jacutingaite-type Pd2HgSe3 by r2SCAN meta-GGA -> formation enthalpy -0.37 eV per atom
orthorhombic CsGaS2 (cesium gallium sulfide) (Fddd, orthorhombic) by DFT (PBE) -> formation enthalpy -1.07 eV per atom
CsLiHgSe2 (I-4m2) by r2SCAN meta-GGA -> formation enthalpy -1.06 eV per atom
weberite-type TaLa3O7 (Cmcm, orthorhombic) by r2SCANh -> formation enthalpy -3.67 eV per atom
orthorhombic MnRa2IF5 (Immm, orthorhombic) by HSE06 hybrid DFT -> formation enthalpy -3.24 eV per atom
orthorhombic lanthanum gadolinium oxide (LaGdO3) (Pnma, orthorhombic) by r2SCAN meta-GGA -> formation enthalpy -3.67 eV per atom
hexagonal Ce-Pd-In compound CePdIn (P-62m, hexagonal) by DFT (PBE) -> formation enthalpy -0.72 eV per atom
orthorhombic MgGaBiTe (magnesium gallium bismuth telluride) (Pmm2, orthorhombic) by r2SCAN+rVV10 -> formation enthalpy -0.46 eV per atom